According to HSE06, AgBC4PN3 [R3m] (uniaxial strain ε = -2.4% along [11-20]) has a calculated Eg of 5.0 eV.